First-principles data

gas-phase reaction SiH3F → SiH2F + H by r2SCAN-D4//PBE0-D3(BJ) (remark: not checked against measurements) -> reaction enthalpy at 298 K 374.3 kJ mol⁻¹
gas-phase formation of RhH(PF₃)₂ and AlH₂Cl from RhCl(PF₃)₂ and AlH₃ via ligand exchange by CCSD(T)//ωB97X-D3(BJ) (remark: not checked against measurements) -> enthalpy of reaction at 298 K -63.7 kJ mol⁻¹
gas-phase reaction Al(CH3)3 + cyclo[OSiH2OSiH2OSiH2] → Al(OSiH2OSiH2OSiH2CH3)(CH3)2, second reactant: a molecular model of a siloxane ring of three Si; surface modeled: silica by PW6B95-D3(BJ)//ωB97X-D3(BJ) (remark: not checked against measurements; the new group bends back onto the metal, which a surface may not allow) -> enthalpy of reaction at 298 K -123.4 kJ mol⁻¹
gas-phase reaction TeH(NiPr2) → TeH(NHiPr) + propene by CCSD(T)//PBE0-D3(BJ) (remark: not checked against measurements) -> reaction enthalpy at 298 K 64.9 kJ mol⁻¹
gas-phase CH₄ activation by Pt(CH₃)₂ through oxidative addition to yield PtH(CH₃)₃ by PBE0-D3(BJ)//ωB97X-D3(BJ) (remark: the same calculation in ωB97M-V missed its lab check on transition metals' reaction enthalpies; a species has a lower, rearranged form) -> enthalpy of reaction at 298 K 87.6 kJ mol⁻¹
gas-phase reaction WO2Cl2 → WO2Cl + Cl by optB88-vdW//PBE0-D3(BJ) -> reaction enthalpy at 298 K 452.3 kJ mol⁻¹
protonolysis reaction TiI₄(g) + N₂H₄(g) → Ti(NH₂NH)I₃(g) + HI(g) by ωB97M-V//ωB97X-D3(BJ) (remark: this method missed its lab check on transition metals' reaction enthalpies) -> enthalpy of reaction at 298 K -22.4 kJ mol⁻¹, molar Gibbs energy change on reaction at 100 °C and a pressure of 1 bar -24.0 kJ mol⁻¹, molar Gibbs energy change on reaction at 200 °C and a pressure of 1 bar -25.2 kJ mol⁻¹, molar Gibbs energy change on reaction at 300 °C and a pressure of 1 bar -26.7 kJ mol⁻¹, molar Gibbs energy change on reaction at 400 °C and a pressure of 1 bar -28.4 kJ mol⁻¹
the gas-phase oxidative addition RhH(CO)3 + H2 → RhH3(CO)3 by PW6B95-D3(BJ)//ωB97X-D3(BJ) (remark: the same calculation in ωB97M-V missed its lab check on transition metals' reaction enthalpies) -> enthalpy of reaction at 298 K -1.2 kJ mol⁻¹
gas-phase reaction Zn(NMe2)2 + H2O → Zn(NMe2)(OH) + HNMe2 by ωB97M(2)//PBE0-D3(BJ) (remark: not checked against measurements) -> reaction enthalpy at 298 K -24.7 kJ mol⁻¹
gas-phase oxidative addition Rh(EtCp) + H2 → RhH2(EtCp) by CCSD(T)//ωB97X-D3(BJ) (remark: the same calculation in ωB97M-V missed its lab check on transition metals' reaction enthalpies) -> enthalpy of reaction at 298 K -142.1 kJ mol⁻¹
gas-phase reaction HfCp2Cl2 + B(OH)(OSiH3)2 → Hf(OB(OSiH3)2)Cp2Cl + HCl, second reactant: a molecular model of boron's hydroxyl; surface modeled: silica by PBE0-D3(BJ)//ωB97X-D3(BJ) (remark: not checked against measurements) -> enthalpy of reaction at 298 K 23.8 kJ mol⁻¹
gas-phase reaction BBr3 + HF → BFBr2 + HBr by CCSD(T)//PBE0-D3(BJ) -> reaction enthalpy at 298 K -64.3 kJ mol⁻¹
gas-phase reaction Ta(NEt2)5 + H2O → Ta(NEt2)4(OH) + HNEt2 by PBE0-D3(BJ) (remark: not checked against measurements) -> reaction enthalpy at 298 K -56.5 kJ mol⁻¹, entropy of reaction, ΔS_rxn (T = 298 K, P = 1 bar) 58 J/(mol K)
gas-phase reaction Zr(MeCp)2Me(OMe) + NH3 → Zr(MeCp)2Me(NH2) + MeOH by r2SCAN-D4//PBE0-D3(BJ) (remark: not checked against measurements) -> reaction enthalpy at 298 K 68.9 kJ mol⁻¹
gas-phase reaction Al(C2H5)2Cl → Al(C2H5)Cl + C2H5 by rev-vdW-DF2//PBE0-D3(BJ) (remark: not checked against measurements) -> reaction enthalpy at 298 K 297.0 kJ mol⁻¹
the gas-phase reaction cyclo[CH(CH3)CH2CH2CH2CH2CH2] → cyclo[C(CH3)CH2CH2CH2CH2CH] + H2 by RPBE//PBE0-D3(BJ) (remark: not checked against measurements) -> reaction enthalpy at 298 K 87.2 kJ mol⁻¹